SiC [F-43m], N on Si's site at the Si core of the 30° Shockley partial, Burgers vector 1/6⟨112⟩, line along ⟨110⟩, glide plane (111), core structure: glide set, with its core atoms paired along the line, one defect per 12.3 Å of line by DFT-r2SCAN (remark: not checked against measurements) -> Fermi level above the bulk VBM at which the defect at the core changes between charge states +1 and 0 0.96 eV, Fermi level above the bulk VBM at which the defect at the core changes between charge states 0 and -1 1.61 eV, ε(+1/0) − E_VBM in the bulk 1.35 eV
AlN (aluminum nitride) [P6_3mc], interstitial Na at the threading edge (a-type) dislocation, Burgers vector 1/3⟨11-20⟩, line along [0001], glide plane (1-100), core structure: 4 ring, one defect per 10.0 Å of line by DFT-r2SCAN (remark: not checked against measurements) -> Fermi level above the bulk VBM at which the defect at the core changes between charge states +1 and -1 2.32 eV, Fermi level above the bulk VBM at which the defect at the core changes between charge states -1 and -2 2.90 eV, ε(+1/-1) − E_VBM in the bulk 4.78 eV